Calculated properties

| Compound | Space group | Method | Magnetic moment per atom [Bohr magnetons per atom] |
|---|---|---|---|
| K$_{2}$B$_{12}$H$_{12}$ | Fm-3 | DFT-r2SCAN | 0.00 |
| CoIr5 | Cmmm | DFT-r2SCAN | 0.00 |
| SrCuSn2 | Cmcm | DFT-r2SCAN | 0.00 |
| Hf$_{2}$BeSi | P2$_{1}$/m | DFT-r2SCAN | 0.00 |
| Pb3GeO5 | P21 | HSEsol | 0.00 |
| Ba$_{3}$NiRuIrO$_{9}$ | P-3m1 | DFT-r2SCAN | 0.07 |
| Cs$_{2}$Ba(SeO$_{3}$)$_{2}$ | R-3m | DFT-r2SCAN | 0.00 |
| ScSbS$_{3}$ | P2$_{1}$/m | r2SCAN+rVV10 | 0.00 |